2H-MoS2 (P63/mmc), Si on S's site, in the growth that favours it most, with chemical potentials relative to the elements of -0.59 eV for Si and -1.33 eV for S
functional: r2SCAN+rVV10 with HSE06 band edges
remark: not converged with the cell's size; not checked against measurements
defect formation energy at the valence band maximum (q = 0): 2.93 eV